DFT results

| compound | space group | case | functional | remark | ω_max(Γ) [1/cm] |
|---|---|---|---|---|---|
| rhombohedral RbScIn2Cl6 | R3 | - | SevenNet-l3i5 (machine-learned potential) | without LO-TO splitting | 256 |
| rhombohedral BaPbI | R-3m | - | MACE-MPA-0+D3(BJ) (machine-learned potential) | without LO-TO splitting | 115 |
| tetragonal CaRhGa | P4/nmm | - | DFT (r2SCAN) | without LO-TO splitting | 238 |
| rhombohedral ordered Rb2Se0.5Te0.5 | R-3m | - | vdW-DF3-opt1 | without LO-TO splitting | 109 |
| orthorhombic Cu2InGaSe2S2 | Fmm2 | -2.25% uniaxial strain along [010] | SevenNet-0 (machine-learned potential) | without LO-TO splitting | 283 |
| B4AsSb3 | R3m | - | DFT (r2SCAN) | without LO-TO splitting | 661 |
| monoclinic Pb2Cd2S3Te | Pm | +1.5% uniaxial strain along [010] | DFT (PBEsol) | without LO-TO splitting | 290 |
| monoclinic Ag2CO3 | P2_1/m | at 2.5 GPa | CAM-B3LYP | without LO-TO splitting | 1585 |
| tetragonal Ba2N | P4/nmm | - | DFT (r2SCAN) | without LO-TO splitting | 490 |
| cubic Y6AlGaN2 | Fm-3m | +2.25% shear strain between [110] and [001] | DFT (r2SCAN) | without LO-TO splitting | 442 |
| Zr2AlSb3 | P-4m2 | - | DFT (PBEsol) | without LO-TO splitting | 289 |
| tetragonal TaZnAl2 | P4/mmm | - | PET-OMAD-S (machine-learned potential) | without LO-TO splitting | 333 |
| monoclinic Sr2Sc2O5 | C2/m | - | DFT (PBEsol) | without LO-TO splitting | 564 |
| tetragonal NaBaAgSnS4 | I-4 | - | DFT (PBEsol) | without LO-TO splitting | 342 |
| ScZr3O | Pm-3m | - | DFT (PBEsol) | without LO-TO splitting | 472 |
| rhombohedral Ga3AlPAs3 | R3m | +2.4% biaxial strain in the (11-20) plane | DFT (r2SCAN) | without LO-TO splitting | 366 |
| orthorhombic Ni5In | Cmmm | - | DFT (PBEsol) | without LO-TO splitting | 270 |
| trigonal ordered GaTe0.75Se0.25 | P3m1 | at 6 GPa | r²SCAN+D3(BJ) | without LO-TO splitting | 323 |
| tetragonal ordered SrMg0.5Zn0.5 | P4/mmm | +2.25% shear strain between [100] and [001] | DFT (PBEsol) | without LO-TO splitting | 169 |
| cubic CdPtNiPb | F-43m | - | DFT (PBEsol) | without LO-TO splitting | 137 |
| tetragonal Sc2CuIn | P4/mmm | at 1 GPa | DFT (LDA) | doubtful; without LO-TO splitting | 244 |
| Pt2Mo-type MoNi2 | - | - | DFT (r2SCAN) | without LO-TO splitting | 258 |
| tetragonal Pt8Pd2ZnHg | I4/mmm | on the lattice of Pt8Ni2ZnHg | DFT (PBEsol) | without LO-TO splitting | 235 |
| monoclinic In2Ga2SSe3 | Pm | -3% biaxial strain in the (001) plane, other dimensions held | rVV10 | without LO-TO splitting | 296 |